[PET-OMat-S (machine-learned potential)] La4Ga2N5 in C2/m: average volume per atom = 18 A^3/atom
[GGA-PBEsol] rock-salt SrTe, (001) plane strained biaxially by +1.6% (remark: doubtful): m_e* = 0.35 m_0
[r2SCAN meta-GGA] LaHg2 in P6/mmm, (0001) plane strained biaxially by -2%: relative change in the (0001) interplanar spacing = 3.177 %
[GGA-PBEsol] Bi2O2Se in I4/mmm, ε_[001] = -0.75%, uniaxial: lowest zone-center optical phonon frequency (negative if imaginary) = 57.99 cm⁻¹
[GGA-PBE] Ta2NbMn8Al in P3m1: average volume per atom = 13 A^3/atom
[HSE06 hybrid DFT] InMnO3 in P6_3/mmc, (0001) plane strained biaxially by -0.8% (remark: not the ground state): calculated bandgap = 0.0 eV
[GGA-PBE] MgHfO3 in Pm-3m (remark: doubtful): average high-frequency dielectric constant = 5.078, isotropically averaged refractive index n(λ → ∞) = 2.253
[revTPSS] rock-salt PbSe in Fm-3m (remark: without LO-TO splitting): highest optical phonon frequency at Γ = 59 cm⁻¹ [measured: zone-centre TO phonon 44 cm⁻¹ (300 K)]
[AM05] CsLiSO in P3m1: calculated bandgap = 1.0 eV
[TPSS] Ta4NbWCN5 in Pm, +2.25% uniaxial strain along [010]: electronic density of states near the Fermi level (within about 0.4 eV) = 0.153 states/eV per atom
[HSE06 hybrid DFT] Sr4ScNbSe8 in C2/m: calculated bandgap = 0.5 eV
[GGA-PBE] VGeSi in F222, (010)-plane biaxial strain: +2.4%, cell clamped out of plane: electronic density of states near the Fermi level (within about 0.2 eV) = 0.707 states/eV per atom, energy relative to the unstrained structure = 19.79 meV atom⁻¹, mean biaxial stress (tension positive) = 8.851 GPa
[PET-MAD-S 1.6 (machine-learned potential)] PbCd2F6 in I4/mmm, +1.5% biaxial strain in the (001) plane: average volume per atom = 15 A^3/atom
[GGA-PBEsol] TaMo3S6Se2 in Pm, (001) plane strained biaxially by +2%: calculated bandgap = 0.0 eV
[SCAN] ordered ZnSe0.5Te0.5 in Pm, (001) plane strained biaxially by -2.25%: m_e* = 0.11 m_0
[HSE06@PBE] SiCO4 in P21, +2.4% biaxial strain in the (001) plane: calculated bandgap = 8.3 eV
[GGA-PBE] YSc3InN5 in Imm2: average volume per atom = 13 A^3/atom
[GGA-PBEsol] ordered Ge0.5Si0.5O2 in F-43m (remark: doubtful): length of lattice vector a = 7.741 Å
[GLLB-SC] CaSnCl4 in P4/nmm, P = 4 GPa (remark: doubtful): m_e* = 0.81 m_0
[rev-vdW-DF2] ordered WS1.5Se0.5 in Pmm2, ε_[001] = +1%, uniaxial: calculated minimum direct band gap = 1.238 eV
[GGA-PBE] NaCoCl3 in Cmcm, (001) plane strained biaxially by +1.6%: net magnetic moment μ = 0.6 μ_B/atom
[Stillinger-Weber (force field)] HgZnSe2 in P3m1, at 1 GPa: average volume per atom = 25 A^3/atom
[PET-OMAD-S (machine-learned potential)] Hf3Zr3Al6C10 in P3m1: average volume per atom = 12 A^3/atom
[GGA-PBEsol] HfZrTi2O8 in Pm, +1.5% uniaxial strain along [010]: calculated bandgap = 2.8 eV